DFT results

With RPBE//r²SCAN+rVV10, we obtain for a neutral Sb atom on N's site in clean AlN(000-1)-2×2 with Al adatoms (1.00 nm² cell) (remark: r2SCAN+rVV10 missed its lab check; includes a rearrangement of the surface) a ΔE_seg, 5th atomic layer → outermost-layer site bearing an adatom (< 0 if favourable) of -6.03 eV, a segregation energy from the fifth atomic layer to a threefold site in the top atomic layer (negative if favorable) of -5.53 eV and an E_seg (atomic layer 5 → 3, negative if favorable) of -2.69 eV.